With rVV10, we obtain for Ti3S3Se2Te [#146] a frequency of the lowest Γ-point optical mode (negative values denote imaginary frequencies) of 94.33 cm-1.